DFT results

Q: What does r²SCAN on PBEsol geometries give for randomly placed Zn atoms on Ru sites in Ru in P63/mmc (3.1 per 100 lattice sites)?
A: The rough proportion of the projected density of states (PDOS) at the Fermi energy due to ruthenium is 99 % and the rough proportion of the projected density of states (PDOS) at the Fermi energy due to zinc is 1 %.

Q: What does r²SCAN on PBEsol geometries give for a random distribution of Ga on the Ta sublattice of cubic elemental tantalum in Im-3m, cubic (12.0 defects per 100 lattice sites)?
A: The rough proportion of the projected density of states (PDOS) at the Fermi energy due to tantalum is 98 % and the rough proportion of the projected density of states (PDOS) at the Fermi energy due to gallium is 2 %.

Task: estimate the r²SCAN on PBEsol geometries result for a random distribution of Cl on the Mo sublattice of cubic molybdenum in Im-3m, cubic (12.0 defects per 100 lattice sites) (remark: many defects may have changed form on relaxing).
Answer: rough proportion of the projected density of states (PDOS) at the Fermi energy due to molybdenum 97 % and rough proportion of the projected density of states (PDOS) at the Fermi energy due to chlorine 3 %

Task: estimate the r²SCAN on PBEsol geometries result for a random distribution of Al on the Si sublattice of orthorhombic titanium disilicide in Fddd, orthorhombic (2.9 defects per 100 lattice sites, i.e. 4% of the Si sublattice).
Answer: rough proportion of the projected density of states (PDOS) at the Fermi energy due to titanium 83 %, rough proportion of the projected density of states (PDOS) at the Fermi energy due to silicon 16 % and rough proportion of the projected density of states (PDOS) at the Fermi energy due to aluminum 1 %

Q: What does r²SCAN on PBEsol geometries give for a random distribution of interstitial carbon in cubic cobalt disilicide in Fm-3m, cubic (defect-to-lattice-site ratio 5.8:100, DFT site search used to set the initial position) (remark: the interstitials may not be on their most stable site)?
A: The rough proportion of the projected density of states (PDOS) at the Fermi energy due to cobalt is 75 %, the rough proportion of the projected density of states (PDOS) at the Fermi energy due to silicon is 21 % and the rough proportion of the projected density of states (PDOS) at the Fermi energy due to carbon is 4 %.

Task: estimate the r²SCAN on PBEsol geometries result for site-exchange disorder in orthorhombic calcium monosilicide in Cmcm, orthorhombic (LRO parameter 0.75, ordered = 1, random = 0) (remark: the lattice partly rebuilt itself on relaxing; a cell changed shape, which a film might not allow).
Answer: rough proportion of the projected density of states (PDOS) at the Fermi energy due to calcium 61 % and rough proportion of the projected density of states (PDOS) at the Fermi energy due to silicon 39 %